Computed values

Task: estimate the r2SCAN meta-GGA result for a Sb-for-Se substitution (site 3 of 3) in Zn8Se3Te5 [P3m1] (1 in every 9 substituted).
Answer: computed energy gap between occupied and unoccupied states 0.000 eV